Calculated properties

Co$_9$Fe (#187) by GGA-PBEsol → ΔH$_f$ 0.0 eV atom⁻¹
Ba5S4Te (Immm) by GGA-PBEsol (remark: doubtful) → effective mass of electrons 0.43 m₀